Calculated properties

HSE06 run on alpha-quartz SiO2 (space group P3221), As on Si's site next to F on O's site finished: total magnetisation (charge state +2) = 0 μB, total magnetisation (charge state 0) = 0 μB, total magnetisation (charge state -2) = 0 μB